{"formula": "ZrTiSi", "sg": "I4/mmm, #139", "xc": "HSE12s", "density of states within about 0.2 eV of the Fermi level [states/eV per atom]": 0.774}
{"formula": "Ta2Nb4As3P3", "sg": "Cm, #8", "case": "W incorporated on the Nb sublattice (site 1 of 4), 1-in-12 replacement", "xc": "DFT-HSE06", "density of states within about 0.4 eV of the Fermi level [states/eV per atom]": 0.202}
{"formula": "MoMnFeAl", "sg": "F-43m, #216", "case": "(110) surface plane, 4.1 Å thick film", "xc": "DFT-r2SCAN", "remark": "doubtful", "surface energy [J/m²]": 2.07}
{"formula": "Ti3PtSi4", "sg": "Pm, #6", "case": "neutral Ti antisite on the Pt site, cell size N_atoms = 32", "xc": "DFT-PBEsol", "density of states within about 0.4 eV of the Fermi level [states/eV per atom]": 0.583}
{"formula": "Ti6Ru5Ir", "sg": "Immm, #71", "case": "(001) surface plane, 6.5 Å thick film", "xc": "DFT-HSE06", "work function [eV]": 4.58}
{"formula": "TiP2O6F2", "sg": "P-3", "xc": "LDA+U", "remark": "doubtful", "hole mass (harmonic mean over directions) [m_e]": 8.751}
{"formula": "Hf3Pd5", "sg": "P4/mmm, #123", "xc": "DFT-r2SCAN", "lattice constant a [Å]": 3.425, "lattice constant c [Å]": 11.71}
{"formula": "Ba2Ag2Sn", "sg": "C2/c, #15", "case": "(010) surface plane, 9.4 Å thick film", "xc": "DFT-PBEsol", "work function [eV]": 2.83}
{"formula": "AgOF", "case": "film with its surfaces parallel to the (010) planes, ~10 Å thick, indexed on the ordered crystal's axes, outermost Ag replaced by Au", "xc": "DFT-HSE06", "calculated band gap [eV]": 0.65}
{"formula": "In3Al2As4Sb", "sg": "Imm2, #44", "case": "(100) surface plane, 8.5 Å thick film", "xc": "DFT (LDA)", "remark": "doubtful: it includes the strain energy of another functional's geometry", "surface energy [J/m²]": 0.67}
{"formula": "Au3Cu2Zn3", "sg": "P-62m", "case": "Ga substituting for Au, 1 in 9", "xc": "DFT-r2SCAN", "lattice constant a [Å]": 7.059, "lattice constant c [Å]": 2.822, "mean distance from the doped site to its 12 nearest neighbours [Å]": 2.720, "change in volume per atom [%]": -0.802}
{"formula": "Au4In3SnSb4", "sg": "Cm, #8", "xc": "SOGGA11", "density of states within about 0.4 eV of the Fermi level [states/eV per atom]": 0.354}
{"formula": "Hf2Zr3S7Se3", "sg": "Cm", "case": "sheet, 2 layers", "xc": "HSE06+D3", "electron affinity [eV]": 5.01}
{"formula": "RhCo2", "sg": "P4/nmm, #129", "case": "(001) surface plane, 10.4 Å thick film", "xc": "DFT-PBEsol", "surface energy [J/m²]": 2.65}
{"formula": "Eu2ZnCu3Ga4", "sg": "Cm, #8", "xc": "HISS", "magnetic moment [μB per atom]": 1.45}
{"formula": "BaMgAu2Zn", "case": "(100) film, about 9 Å thick, with Cd for the outermost Au", "xc": "DFT-HSE06", "calculated band gap [eV]": 0.00}
{"formula": "Ca3La4", "sg": "I4/mmm", "case": "(101) surface, 3.7 Å film", "xc": "DFT-HSE06", "remark": "doubtful: the cells may differ in a second way, such as a distortion that only some of them made, so their differences needn't come from the stated change", "work function [eV]": 2.85}
{"formula": "PdSeO3", "sg": "C2/m", "case": "sheet, 1 layer", "xc": "rVV10", "remark": "doubtful: the gap is so narrow that the bands may be inverted", "hole mass (harmonic mean over directions) [m_e]": 1.246}
{"formula": "La4PtSeS2", "sg": "Imma, #74", "xc": "DFT-HSE06", "calculated band gap [eV]": 0.00}
{"formula": "SbP3S6", "sg": "Pmc2_1, #26", "xc": "rev-vdW-DF2", "hole mass (harmonic mean over directions) [m_e]": 1.476}
{"formula": "LaRhGe", "sg": "I41md", "case": "(110) surface, 6.1 Å film", "xc": "rev-vdW-DF2", "remark": "doubtful: it includes the strain energy of another functional's geometry", "surface energy [J/m²]": 1.15}
{"formula": "Ba3Sr2Ca", "sg": "Cmmm, #65", "xc": "optB88-vdW", "calculated band gap [eV]": 0.00}
{"formula": "ordered AlTe0.5Se0.5", "case": "freestanding sheet", "xc": "DFT-r2SCAN", "energy of mixing from AlTe and AlSe as such sheets [meV/atom]": 14.62}
{"formula": "La3RuSn", "case": "film with its surfaces parallel to the (010) planes, ~7 Å thick, indexed on the ordered crystal's axes, outermost La replaced by Lu", "xc": "DFT-r2SCAN", "density of states within about 0.2 eV of the Fermi level [states/eV per atom]": 0.943}
{"formula": "HfTiNbSn", "sg": "P4mm", "case": "(110) surface, 7.4 Å film", "xc": "r2SCAN+SOC", "work function [eV]": 4.37}
{"formula": "Rb3K2CuAs2", "sg": "R-3m, #166", "xc": "DFT-PBEsol", "remark": "doubtful", "static dielectric constant": 14.9}
{"formula": "Pd5Au4Ag2", "sg": "P-1, #2", "case": "(100) surface plane, 14.3 Å thick film", "xc": "EAM (force field)", "surface energy [J/m²]": 1.55}
{"formula": "CsBr3", "sg": "Pnma, #62", "case": "(010) surface plane, 16.4 Å thick film", "xc": "PBEsol+D3", "ionization energy [eV]": 5.98}
{"formula": "Ti2MoGe2Si4", "sg": "C222, #21", "xc": "r2SCAN+SOC", "density of states within about 0.2 eV of the Fermi level [states/eV per atom]": 0.283}
{"formula": "Rb2NiH4", "case": "(100) film, about 9 Å thick (on the ordered crystal's own axes)", "xc": "HSE12", "ionization energy [eV]": 4.90}
{"formula": "Bi2TeSeS", "sg": "C2/m, #12", "xc": "r2SCAN+D3(BJ)", "volume [Å³ per atom]": 30.0}
{"formula": "Sr3Cd4La", "sg": "P4/mmm", "xc": "DFT-r2SCAN", "volume [Å³ per atom]": 32.2}